DFT results

We ran HSE06 on r2SCAN geometries on an O atom (neighbours Ga at 1.86 Å (which has 3 O), Zn at 1.93 Å (4 O), In at 2.06 Å (5 O); 3.09 Å from the defect) at an O vacancy (charge +1; the missing O was bonded to 2 Ga and 1 Zn; nearest metals Zn at 1.8 Å, Ga at 1.9 Å, Ga at 2.3 Å, Ga at 2.9 Å and Ga at 3.6 Å) in In-Ga-Zn oxide (amorphous, 1:2:1 metal atomic ratio) (remark: a learned potential made the glass; this form is never the stable one in HSE06) and found that its spin-up minus spin-down s-electron count in the atomic PAW sphere is 0.006 electrons and its l = 1 projected spin population in the atom's PAW augmentation sphere is 0.049 electrons. We ran HSE06 on r2SCAN geometries on an In atom (neighbours O at 2.11, 2.11 and 2.14 Å; nearest metal Zn at 3.33 Å; 2.36 Å from the defect) with the most spin in its sphere at an O vacancy (charge +1; the missing O was bonded to 1 In, 1 Ga and 2 Zn; nearest metals Zn at 2.1 Å, Ga at 2.2 Å, In at 2.4 Å, Zn at 2.9 Å and Zn at 2.9 Å) in low-density amorphous structure of InGaZnO4 at 4.75 grams per cubic centimetre (remark: a learned potential made the glass; this form is never the stable one in HSE06) and found that its spin-up minus spin-down s-electron count in the atomic PAW sphere is 0.245 electrons, its l = 1 projected spin population in the atom's PAW augmentation sphere is 0.095 electrons and its local d spin magnetization in the PAW sphere is 0.002 electrons. When an O atom (neighbours Zn at 1.96 Å (which has 3 O), In at 2.10 Å (6 O), Zn at 2.10 Å (5 O), In at 2.21 Å (5 O); 3.01 Å from the defect) at an O vacancy (charge +1; the missing O was bonded to 2 In and 2 Zn; nearest metals Zn at 1.7 Å, In at 2.1 Å, In at 2.2 Å, Zn at 2.9 Å and Zn at 3.4 Å) in In-Ga-Zn oxide (amorphous, 5:1:3 metal atomic ratio) is calculated with DFT-r2SCAN (remark: a learned potential made the glass; the structure isn't a minimum in HSE06; it may ionize in a larger cell; this form is never the stable one in HSE06), the spin-up minus spin-down s-electron count in the atomic PAW sphere is 0.005 electrons and the l = 1 projected spin population in the atom's PAW augmentation sphere is 0.037 electrons. When an O atom (neighbours Ga at 1.86 Å (which has 3 O), Ga at 1.86 Å (5 O), Ga at 2.00 Å (6 O); 2.69 Å from the defect) at an O vacancy (charge +1; the missing O was bonded to 3 Ga; nearest metals Ga at 1.7 Å, Ga at 1.9 Å, Ga at 2.1 Å, Ga at 2.8 Å and Zn at 3.1 Å) in amorphous Ga-Zn-O with Ga:Zn = 5:1 is calculated with DFT-r2SCAN (remark: a learned potential made the glass; this form is never the stable one in HSE06), the spin-up minus spin-down s-electron count in the atomic PAW sphere is 0.006 electrons and the l = 1 projected spin population in the atom's PAW augmentation sphere is 0.033 electrons. When an H atom (neighbours Zn at 1.85 Å (which has 5 O), Zn at 1.86 Å (4 O); nearest O at 2.57 and 2.58 Å) with the most spin in its sphere at interstitial H (charge 0; as H on metal; nearest metals Zn at 1.9 Å, Zn at 1.9 Å, In at 2.8 Å, In at 3.0 Å and Ga at 3.2 Å) in In-Ga-Zn oxide (amorphous, 2:3:1 metal atomic ratio) is calculated with DFT-r2SCAN (remark: a learned potential made the glass; this form is never the stable one in HSE06), the spin-up minus spin-down s-electron count in the atomic PAW sphere is 0.194 electrons. We ran DFT-r2SCAN on an O atom (neighbours Ga at 1.82 Å (which has 4 O), Ga at 1.84 Å (3 O), Zn at 2.03 Å (4 O); 2.61 Å from the defect) at an O vacancy (charge +1; the missing O was bonded to 2 Ga and 1 Zn; nearest metals Zn at 1.5 Å, Ga at 1.8 Å, Ga at 3.0 Å, Ga at 3.1 Å and Ga at 3.3 Å) in amorphous Ga-Zn oxide (Ga:Zn = 1:1) (remark: a learned potential made the glass; this form is never the stable one in HSE06) and found that its spin-up minus spin-down s-electron count in the atomic PAW sphere is 0.006 electrons and its l = 1 projected spin population in the atom's PAW augmentation sphere is 0.069 electrons. When an In atom (neighbours O at 2.08, 2.09, 2.13, 2.33 and 2.49 Å; nearest metal In at 3.18 Å; 2.14 Å from the defect) with the most spin in its sphere at an O vacancy (charge +1; the missing O was bonded to 3 In; nearest metals In at 2.1 Å, In at 2.4 Å, In at 3.2 Å, In at 3.3 Å and Ga at 3.5 Å) in In-Ga-Zn oxide (amorphous, 3:2:1 metal atomic ratio) is calculated with DFT-r2SCAN (remark: a learned potential made the glass; it may ionize in a larger cell; this form is never the stable one in HSE06), the spin-up minus spin-down s-electron count in the atomic PAW sphere is 0.070 electrons, the l = 1 projected spin population in the atom's PAW augmentation sphere is 0.039 electrons and the local d spin magnetization in the PAW sphere is 0.002 electrons. We ran DFT-r2SCAN on an H atom (neighbours Zn at 1.71 Å (which has 4 O), Zn at 2.13 Å (4 O); nearest O at 2.48 and 2.51 Å) with the most spin in its sphere at interstitial H (charge 0; as H on metal; nearest metals Zn at 1.7 Å, Zn at 2.1 Å, Zn at 2.5 Å, Zn at 2.8 Å and Zn at 3.1 Å) in amorphous In-Zn-O with In:Zn = 1:3 (remark: a learned potential made the glass; the structure isn't a minimum in HSE06; this form is never the stable one in HSE06) and found that its spin-up minus spin-down s-electron count in the atomic PAW sphere is 0.203 electrons. When an In atom (neighbours O at 2.07, 2.16, 2.18, 2.31 and 2.37 Å; nearest metal In at 3.23 Å; 2.38 Å from the defect) at an O vacancy (charge +1; the missing O was bonded to 4 In; nearest metals In at 2.2 Å, In at 2.3 Å, In at 2.3 Å, In at 2.4 Å and In at 3.6 Å) in amorphous In-Ga-O with In:Ga = 3:1 is calculated with HSE06 on r2SCAN geometries (remark: a learned potential made the glass; it may ionize in a larger cell; this form is never the stable one in HSE06), the spin-up minus spin-down s-electron count in the atomic PAW sphere is 0.014 electrons, the l = 1 projected spin population in the atom's PAW augmentation sphere is 0.008 electrons and the local d spin magnetization in the PAW sphere is 0.005 electrons. When an H atom (neighbours In at 1.89 Å (which has 4 O), In at 1.91 Å (5 O); nearest O at 2.33 and 2.35 Å) at an O vacancy holding one H (charge 0; as H on metal; the missing O was bonded to 3 In and 1 Ga; nearest metals Zn at 1.7 Å, Ga at 1.8 Å, In at 2.5 Å, Zn at 2.9 Å and Zn at 3.5 Å) in In-Ga-Zn oxide (amorphous, 3:1:2 metal atomic ratio) is calculated with HSE06 on r2SCAN geometries (remark: a learned potential made the glass; this form is never the stable one in HSE06), the spin-up minus spin-down s-electron count in the atomic PAW sphere is 0.005 electrons. When an O atom (neighbours Ga at 1.96 Å (which has 4 O), Ga at 2.00 Å (3 O), Ga at 2.11 Å (4 O), Ga at 2.14 Å (5 O); 3.16 Å from the defect) at an O vacancy holding one H (charge 0; as H on metal; the missing O was bonded to 2 Ga and 2 Zn; nearest metals Zn at 1.7 Å, Ga at 2.1 Å, Zn at 2.4 Å, Ga at 2.5 Å and Ga at 3.5 Å) in amorphous Ga-Zn-O with Ga:Zn = 2:1 is calculated with LAK on r2SCAN geometries (remark: a learned potential made the glass; this form is never the stable one in HSE06), the spin-up minus spin-down s-electron count in the atomic PAW sphere is 0.016 electrons and the l = 1 projected spin population in the atom's PAW augmentation sphere is 0.084 electrons. We ran LAK on r2SCAN geometries on a Zn atom (neighbours O at 1.84, 1.89 and 1.91 Å; nearest metal Zn at 2.97 Å; 4.65 Å from the defect) at an O vacancy (charge +1; the missing O was bonded to 1 Ga and 3 Zn; nearest metals Zn at 1.8 Å, Ga at 1.8 Å, Zn at 2.4 Å, Zn at 2.7 Å and Zn at 3.3 Å) in amorphous In-Ga-Zn oxide (In:Ga:Zn = 1:3:6) (remark: a learned potential made the glass; this form is never the stable one in HSE06) and found that its spin-up minus spin-down s-electron count in the atomic PAW sphere is 0.003 electrons, its l = 1 projected spin population in the atom's PAW augmentation sphere is 0.004 electrons and its local d spin magnetization in the PAW sphere is 0.003 electrons. We ran HSE06 on r2SCAN geometries on a Zn atom (neighbours O at 1.97, 1.98, 2.01 and 2.02 Å; nearest metal Zn at 3.03 Å; 2.3 Å from the defect) at an O vacancy holding two H (charge +1; as two H on metals; the missing O was bonded to 2 Ga and 1 Zn; nearest metals Ga at 1.7 Å, Zn at 1.8 Å, Ga at 2.9 Å, Zn at 3.5 Å and Zn at 3.5 Å) in amorphous Ga-Zn-O with Ga:Zn = 1:5 (remark: a learned potential made the glass; this form is never the stable one in HSE06) and found that its spin-up minus spin-down s-electron count in the atomic PAW sphere is -0.004 electrons, its l = 1 projected spin population in the atom's PAW augmentation sphere is -0.004 electrons and its local d spin magnetization in the PAW sphere is 0.008 electrons. When an In atom (neighbours O at 2.07, 2.12, 2.14, 2.14 and 2.14 Å; nearest metal Ga at 3.29 Å; 4.64 Å from the defect) at an O vacancy (charge +1; the missing O was bonded to 3 Ga; nearest metals Ga at 1.6 Å, Ga at 1.8 Å, Ga at 2.4 Å, Ga at 3.6 Å and Ga at 3.7 Å) in In-Ga-Zn oxide (amorphous, 1:4:1 metal atomic ratio) is calculated with LAK on r2SCAN geometries (remark: a learned potential made the glass; this form is never the stable one in HSE06), the spin-up minus spin-down s-electron count in the atomic PAW sphere is 0.002 electrons, the l = 1 projected spin population in the atom's PAW augmentation sphere is 0.002 electrons and the local d spin magnetization in the PAW sphere is 0.001 electrons. When a Ga atom (neighbours O at 1.84, 1.85, 1.86 and 1.87 Å; nearest metal Ga at 2.93 Å; 2.75 Å from the defect) at interstitial H (charge 0; as H on metal; nearest metals Ga at 1.8 Å, Ga at 2.3 Å, Ga at 2.7 Å, Ga at 3.0 Å and Ga at 3.0 Å) in amorphous Ga2O3 is calculated with HSE06 on r2SCAN geometries (remark: a learned potential made the glass; this form is never the stable one in HSE06), the spin-up minus spin-down s-electron count in the atomic PAW sphere is -0.003 electrons, the l = 1 projected spin population in the atom's PAW augmentation sphere is -0.004 electrons and the local d spin magnetization in the PAW sphere is 0.002 electrons. When an O atom (neighbours Zn at 1.90 Å (which has 3 O), Zn at 2.01 Å (4 O), Zn at 2.05 Å (4 O), In at 2.26 Å (5 O); 2.4 Å from the defect) at an O vacancy (charge +1; the missing O was bonded to 1 In, 1 Ga and 2 Zn; nearest metals Zn at 1.8 Å, Zn at 2.1 Å, In at 2.1 Å, Ga at 2.4 Å and Zn at 3.5 Å) in In-Ga-Zn oxide (amorphous, 1:1:2 metal atomic ratio) is calculated with LAK on r2SCAN geometries (remark: a learned potential made the glass; it may ionize in a larger cell; this form is never the stable one in HSE06), the spin-up minus spin-down s-electron count in the atomic PAW sphere is 0.008 electrons and the l = 1 projected spin population in the atom's PAW augmentation sphere is 0.072 electrons. We ran LAK on r2SCAN geometries on an O atom (neighbours Ga at 1.83 Å (which has 4 O), Zn at 1.91 Å (4 O), In at 2.16 Å (5 O); 2.75 Å from the defect) at an O vacancy holding two H (charge +1; as two H on metals; the missing O was bonded to 1 In, 1 Ga and 2 Zn; nearest metals Ga at 1.7 Å, Zn at 1.9 Å, Zn at 2.3 Å, In at 2.8 Å and Zn at 3.5 Å) in In-Ga-Zn oxide (amorphous, 1:3:2 metal atomic ratio) (remark: a learned potential made the glass; this form is never the stable one in HSE06) and found that its spin-up minus spin-down s-electron count in the atomic PAW sphere is 0.001 electrons and its l = 1 projected spin population in the atom's PAW augmentation sphere is 0.022 electrons. We ran DFT-r2SCAN on an In atom (neighbours O at 2.12, 2.15, 2.19, 2.24 and 2.51 Å; nearest metal Ga at 2.97 Å; 3.71 Å from the defect) at an O vacancy (charge +1; the missing O was bonded to 1 In and 2 Ga; nearest metals Ga at 1.7 Å, In at 1.9 Å, Ga at 2.3 Å, In at 2.7 Å and Ga at 3.5 Å) in amorphous In-Ga oxide (In:Ga = 1:2) (remark: a learned potential made the glass; this form is never the stable one in HSE06) and found that its spin-up minus spin-down s-electron count in the atomic PAW sphere is 0.026 electrons, its l = 1 projected spin population in the atom's PAW augmentation sphere is 0.015 electrons and its local d spin magnetization in the PAW sphere is 0.006 electrons. When an O atom (neighbours Ga at 1.89 Å (which has 5 O), Ga at 2.04 Å (6 O), Ga at 2.08 Å (5 O), In at 2.09 Å (5 O); 2.72 Å from the defect) at an O vacancy (charge +1; the missing O was bonded to 2 In and 2 Ga; nearest metals Ga at 2.1 Å, In at 2.2 Å, In at 2.2 Å, Ga at 2.6 Å and Ga at 3.1 Å) in amorphous In-Ga-O with In:Ga = 1:5 is calculated with DFT-r2SCAN (remark: a learned potential made the glass; this form is never the stable one in HSE06), the spin-up minus spin-down s-electron count in the atomic PAW sphere is 0.006 electrons and the l = 1 projected spin population in the atom's PAW augmentation sphere is 0.052 electrons. When an O atom (neighbours Zn at 1.97 Å (which has 5 O), In at 2.09 Å (5 O), Zn at 2.10 Å (5 O), In at 2.22 Å (5 O); 2.57 Å from the defect) at interstitial H (charge 0; as H on metal; nearest metals Zn at 1.7 Å, In at 2.0 Å, Zn at 2.7 Å, In at 2.8 Å and Zn at 3.2 Å) in In-Ga-Zn oxide (amorphous, 1:1:4 metal atomic ratio) is calculated with DFT-r2SCAN (remark: a learned potential made the glass; the structure isn't a minimum in HSE06; this form is never the stable one in HSE06), the spin-up minus spin-down s-electron count in the atomic PAW sphere is 0.002 electrons and the l = 1 projected spin population in the atom's PAW augmentation sphere is 0.090 electrons. When an H atom (neighbours Zn at 1.72 Å (which has 4 O); nearest O at 2.31 and 2.35 Å) with the most spin in its sphere at interstitial H (charge 0; as H on metal; nearest metals Zn at 1.7 Å, Zn at 2.4 Å, In at 2.8 Å, In at 3.1 Å and Zn at 3.2 Å) in amorphous In-Zn-O with In:Zn = 2:1 is calculated with HSE06 on r2SCAN geometries (remark: a learned potential made the glass; the structure isn't a minimum in HSE06; this form is never the stable one in HSE06), the spin-up minus spin-down s-electron count in the atomic PAW sphere is 0.269 electrons. We ran LAK on r2SCAN geometries on an In atom (neighbours O at 2.02, 2.06, 2.07 and 2.21 Å; nearest metal Zn at 3.22 Å; 4.46 Å from the defect) at an O vacancy (charge +1; the missing O was bonded to 1 In and 3 Zn; nearest metals In at 2.2 Å, Zn at 2.2 Å, Zn at 2.3 Å, Zn at 2.5 Å and Zn at 3.7 Å) in In-Ga-Zn oxide (amorphous, 2:1:2 metal atomic ratio) (remark: a learned potential made the glass; it may ionize in a larger cell; this form is never the stable one in HSE06) and found that its spin-up minus spin-down s-electron count in the atomic PAW sphere is 0.002 electrons, its l = 1 projected spin population in the atom's PAW augmentation sphere is 0.001 electrons and its local d spin magnetization in the PAW sphere is 0.001 electrons. We ran DFT-r2SCAN on an In atom (neighbours O at 2.08, 2.13, 2.14 and 2.19 Å; nearest metal Zn at 3.09 Å; 1.88 Å from the defect) at an O vacancy (charge +1; the missing O was bonded to 4 In; nearest metals In at 1.9 Å, In at 2.1 Å, In at 2.5 Å, Zn at 2.9 Å and In at 2.9 Å) in amorphous In-Zn-O with In:Zn = 1:2 (remark: a learned potential made the glass; it may ionize in a larger cell; this form is never the stable one in HSE06) and found that its spin-up minus spin-down s-electron count in the atomic PAW sphere is 0.030 electrons, its l = 1 projected spin population in the atom's PAW augmentation sphere is 0.020 electrons and its local d spin magnetization in the PAW sphere is 0.010 electrons. We ran LAK on r2SCAN geometries on an In atom (neighbours O at 2.12, 2.12, 2.25, 2.27, 2.30 and 2.31 Å; nearest metal Zn at 3.10 Å; 5.13 Å from the defect) at an O vacancy (charge +1; the missing O was bonded to 1 In, 1 Ga and 1 Zn; nearest metals Ga at 2.0 Å, Zn at 2.2 Å, In at 2.3 Å, In at 2.9 Å and Zn at 3.2 Å) in amorphous In-Ga-Zn oxide (In:Ga:Zn = 2:1:3) (remark: a learned potential made the glass; this form is never the stable one in HSE06) and found that its spin-up minus spin-down s-electron count in the atomic PAW sphere is 0.004 electrons, its l = 1 projected spin population in the atom's PAW augmentation sphere is 0.001 electrons and its local d spin magnetization in the PAW sphere is 0.001 electrons. When an In atom (neighbours O at 2.06, 2.14, 2.15, 2.22 and 2.24 Å; nearest metal Zn at 2.90 Å; 3.84 Å from the defect) at interstitial H (charge 0; as H on metal; nearest metals Zn at 1.8 Å, Zn at 1.8 Å, Zn at 2.9 Å, Zn at 3.1 Å and In at 3.6 Å) in amorphous In-Zn-O with In:Zn = 1:1 is calculated with HSE06 on r2SCAN geometries (remark: a learned potential made the glass; this form is never the stable one in HSE06), the spin-up minus spin-down s-electron count in the atomic PAW sphere is -0.003 electrons, the l = 1 projected spin population in the atom's PAW augmentation sphere is -0.002 electrons and the local d spin magnetization in the PAW sphere is 0.002 electrons. We ran LAK on r2SCAN geometries on an O atom (neighbours Ga at 1.96 Å (which has 4 O), Zn at 2.00 Å (4 O), In at 2.23 Å (6 O); H at 1.94 Å; 1.94 Å from the defect) with the most spin in its sphere at interstitial H (charge 0; as H on metal; nearest metals Ga at 1.8 Å, Zn at 2.6 Å, Zn at 2.7 Å, Ga at 2.7 Å and In at 3.1 Å) in In-Ga-Zn oxide (amorphous, 5:1:6 metal atomic ratio) (remark: a learned potential made the glass; this form is never the stable one in HSE06) and found that its spin-up minus spin-down s-electron count in the atomic PAW sphere is 0.012 electrons and its l = 1 projected spin population in the atom's PAW augmentation sphere is 0.313 electrons. We ran HSE06 on r2SCAN geometries on an In atom (neighbours O at 2.06, 2.10, 2.11, 2.17 and 2.22 Å; nearest metal In at 3.24 Å; 4.01 Å from the defect) at an O vacancy (charge +1; the missing O was bonded to 2 In and 1 Ga; nearest metals Ga at 1.7 Å, In at 2.0 Å, In at 2.1 Å, In at 3.1 Å and Ga at 3.2 Å) in In-Ga-Zn oxide (amorphous, 4:2:3 metal atomic ratio) (remark: a learned potential made the glass; this form is never the stable one in HSE06) and found that its spin-up minus spin-down s-electron count in the atomic PAW sphere is 0.006 electrons, its l = 1 projected spin population in the atom's PAW augmentation sphere is 0.004 electrons and its local d spin magnetization in the PAW sphere is 0.001 electrons. We ran LAK on r2SCAN geometries on an H atom (neighbours In at 1.72 Å (which has 4 O), In at 2.18 Å (4 O); nearest O at 2.11 and 2.61 Å) at an O vacancy holding one H (charge 0; as H on metal; the missing O was bonded to 3 In and 1 Ga; nearest metals Ga at 1.6 Å, In at 2.3 Å, In at 2.5 Å, In at 3.6 Å and Ga at 3.8 Å) in amorphous In-Ga-Zn oxide (In:Ga:Zn = 3:1:1) (remark: a learned potential made the glass; it may ionize in a larger cell; this form is never the stable one in HSE06) and found that its spin-up minus spin-down s-electron count in the atomic PAW sphere is 0.022 electrons. When a Zn atom (neighbours O at 1.92, 1.93, 1.96 and 1.97 Å; nearest metal Zn at 2.79 Å; 3.03 Å from the defect) at interstitial H (charge 0; as H on metal; nearest metals Zn at 1.7 Å, Zn at 1.8 Å, Zn at 2.1 Å, Zn at 3.0 Å and Zn at 3.1 Å) in amorphous In-Zn oxide (In:Zn = 1:5) is calculated with LAK on r2SCAN geometries (remark: a learned potential made the glass; the structure isn't a minimum in HSE06; this form is never the stable one in HSE06), the spin-up minus spin-down s-electron count in the atomic PAW sphere is -0.002 electrons, the l = 1 projected spin population in the atom's PAW augmentation sphere is -0.003 electrons and the local d spin magnetization in the PAW sphere is 0.013 electrons. When an In atom (neighbours O at 2.08, 2.16, 2.21, 2.21, 2.26 and 2.32 Å; nearest metal Ga at 3.14 Å; 4.16 Å from the defect) at an O vacancy (charge +1; the missing O was bonded to 2 In and 1 Ga; nearest metals In at 2.1 Å, In at 2.3 Å, Ga at 3.3 Å, In at 3.4 Å and In at 3.6 Å) in amorphous In-Ga-O with In:Ga = 1:1 is calculated with LAK on r2SCAN geometries (remark: a learned potential made the glass; it may ionize in a larger cell; this form is never the stable one in HSE06), the spin-up minus spin-down s-electron count in the atomic PAW sphere is 0.005 electrons, the l = 1 projected spin population in the atom's PAW augmentation sphere is 0.001 electrons and the local d spin magnetization in the PAW sphere is 0.000 electrons. When a Ga atom (neighbours O at 1.85, 1.89, 2.01 and 2.16 Å; nearest metal In at 3.00 Å; 1.78 Å from the defect) with the most spin in its sphere at an O vacancy (charge +1; the missing O was bonded to 1 In, 1 Ga and 1 Zn; nearest metals Ga at 1.8 Å, In at 2.3 Å, Zn at 2.6 Å, Ga at 3.4 Å and Zn at 3.5 Å) in In-Ga-Zn oxide (amorphous, 2:1:1 metal atomic ratio) is calculated with DFT-r2SCAN (remark: a learned potential made the glass; it may ionize in a larger cell; this form is never the stable one in HSE06), the spin-up minus spin-down s-electron count in the atomic PAW sphere is 0.093 electrons, the l = 1 projected spin population in the atom's PAW augmentation sphere is 0.082 electrons and the local d spin magnetization in the PAW sphere is 0.003 electrons.